Computed values

At the PET-OMat-S (machine-learned potential) level, Fe4CoPdNi2 (Amm2) (+4.5% biaxial strain in the (001) plane) shows an E_strain of 32.83 meV/atom and an average in-plane stress (σxx + σyy)/2 (tensile > 0) of 9.328 GPa.

At the PET-OMat-S (machine-learned potential) level, Ni2AuIn3 (Cmmm) (+2% uniaxial strain along [010]) shows an E_strain of 2.285 meV/atom and a uniaxial tensile stress (negative in compression) of 1.931 GPa.

At the SevenNet-0 (machine-learned potential) level, BaFeO3 (P63/mmc) (+4.5% shear strain between [1-100] and [11-20]) shows an E_strain of 3.051 meV/atom and a shear stress τ of 1.496 GPa.

At the MACE-MPA-0+D3(BJ) (machine-learned potential) level, GaAlN2 (P3m1) (+2.4% biaxial strain in the (0001) plane) shows an E_strain of 16.23 meV/atom and an average in-plane stress (σxx + σyy)/2 (tensile > 0) of 9.574 GPa.

At the GGA-PBEsol level, C1 Ta1 Ti1 (Imma) (+0.75% biaxial strain parallel to (001)) shows an E_strain of 0.317 meV/atom and an average in-plane stress (σxx + σyy)/2 (tensile > 0) of 0.222 GPa.

According to PET-OMat-S (machine-learned potential), Cu2Sb-type MnAlGe (-3% axial strain along [001] at fixed cross-section) has an E_strain of 10.42 meV/atom and a uniaxial tensile stress (negative in compression) of -7.694 GPa.

According to SevenNet-l3i5 (machine-learned potential), Si1 Sn1 (Cm) (-1% [010] uniaxial strain) has an E_strain of 0.589 meV/atom and a uniaxial tensile stress (negative in compression) of -0.696 GPa.

At the PET-OMat-S (machine-learned potential) level, La1 Nb1 O8 Si2 (I-4m2) (+0.75% biaxial strain parallel to (001)) shows an E_strain of 1.156 meV/atom and an average in-plane stress (σxx + σyy)/2 (tensile > 0) of 1.992 GPa.

According to MACE-MPA-0 (machine-learned potential), B2 Co1 Ni3 (C2) (-1.2% biaxial strain parallel to (100)) has an E_strain of 2.950 meV/atom and an average in-plane stress (σxx + σyy)/2 (tensile > 0) of -4.502 GPa.

According to HSE06, Hf1 O4 W1 (P21) (strained +4.5% in shear between [100] and [010]) (remark: doubtful: it includes the strain energy of another functional's geometry) has an E_strain of 6.343 meV/atom.

At the GGA-PBE level, InAlN2 (P3m1) (+2% uniaxial strain along [0001], other dimensions held) shows an E_strain of 4.975 meV/atom and a uniaxial tensile stress (negative in compression) of 6.145 GPa.

At the MACE-MPA-0 (machine-learned potential) level, Ba3In2O6 (I4/mmm) (+2.4% uniaxial strain along [001]) shows an E_strain of 3.511 meV/atom and a uniaxial tensile stress (negative in compression) of 2.561 GPa.